Computed values

According to a learned potential, quasi-harmonic to first order, on a structure that the potential relaxed and DFT didn't, Sm₂WSiO₈ (I4̄m2) has an average linear thermal expansion coefficient at room temperature (machine-learning potential) of 1.3 ppm/°C, an average linear CTE (300–1000 K, MLIP) of 2.2 ppm/°C, a thermodynamic Grüneisen parameter at room temperature computed with a machine-learned interatomic potential of 0.24, a thermal pressure coefficient at room temperature from a machine-learning potential of 0.54 MPa/K, a MLIP-predicted coefficient of thermal expansion αa at room temperature of -1.9 ppm/°C and a linear thermal expansivity parallel to b at room temperature (machine-learned force field) of -1.9 ppm/°C.
According to r2SCAN meta-GGA, CaScFeGa6 (F-43m) has a magnetization M of 0.24 μB/atom.
According to r2SCAN meta-GGA, LiMg6MnO8 (P4/mmm) has a volume per atom of 9.2 Å³/atom.
At the r2SCAN meta-GGA level, Ce₂ScB₆C₃ (P6/mmm) shows a compression modulus of 176 GPa.